oxygen vacancy near the a-ZrO2/a-SiO2 interface, distance to interface 2 = 2.7 Å, in a-SiO2, Si coordination number 2 / HSE06 (remark: one site in one model; shallow levels aren't counted) / energetically favored charge state with the Fermi level at the top of the valence band of amorphous ZrO2 2 e / q(E_F = E_CBM), a-ZrO2 0.00 e